## melt-quenched amorphous InGaZnO4 (quench rate 270 K/ps), In atom (bonded to 5 O and 1 H; to 6 O without the defect; 1.83 Å from the defect) at interstitial H (charge -1; as H on metal; nearest metals Zn at 1.6 Å, In at 1.8 Å, Zn at 3.0 Å, Ga at 3.2 Å and In at 3.3 Å)
r2SCAN results
remark: such values missed their lab check, which had only other elements; a learned potential made the glass; usually not the lowest form at this charge; includes a lasting rearrangement of the glass
nuclear quadrupole interaction constant C_Q(¹¹⁵In): 169 MHz
EFG asymmetry parameter η: 0.40